Compound	Case	Theory	Remark	Result
distorted cubic TaN(100) without adsorbates	surface Ta atom (bonded to H and 5 N; 0.5 Å below the adsorbate-free surface's top heavy atom) beside reacted HCl (split into Cl (on Ta) and H (on Ta)), coverage 0.65 × 10¹⁴ cm⁻²	PBEsol ΔSCF on r2SCAN+rVV10 geometries	its lab check passed, but had no case like this; the thin slab distorts; the surface is metastable, as it has a lower form; the slab is probably too thin, so it may be 0.4 eV off; its calibration, in a metal, may not carry over; other products may be lower	EB(Ta 4f7/2) (EF = 0, calibrated to one experimental line) 23.52 eV
the aqueous oxidation of the Si-Si bond of SiH3-SiH3 (a cluster model of silicon) by H2SO5	3 further explicit waters, etchant at 1 mol/L, its parts already together, one-step oxidation	PBE0-D3(BJ)/SMD//B3LYP-D4	this method missed its lab check	ΔG‡ at 25 °C (maximum rise in G from the reactants or any prior minimum) 114.8 kJ/mol; log10 of the pseudo-first-order Eyring rate constant per bond in s⁻¹ at 25 °C and 1 mol/L preassociated etchant -7.3
Ru(EtCp)(dmpd) adsorbed on Ru(0001) precovered with 7.5 NH per nm²	1.59 nm² cell, dmpd: 2,4-dimethylpentadienyl	r2SCAN+rVV10//rev-vdW-DF2	the same calculation in rev-vdW-DF2 missed its lab check on clean surfaces	binding energy to the surface (negative if bound) -1.12 eV
gas-phase dissociative ionization e⁻ + Rh(EtCp)(CO)2 → Rh(CO)2⁺ + EtCp + 2 e⁻	-	B2GP-PLYP-D3(BJ)//ωB97X-D3(BJ)	not checked against measurements; a ground state's spin is unsure	thermodynamic energy threshold E_thr at 0 K 12.11 eV